{"formula": "TiMn2 Laves phase", "xc": "PBE0", "Ti spin moment [Bohr magnetons]": 1.04, "Mn spin moment [Bohr magnetons]": 3.98}
{"formula": "half-Heusler TiNiSb", "xc": "optB86b-vdW", "Ti spin moment [Bohr magnetons]": 0.00}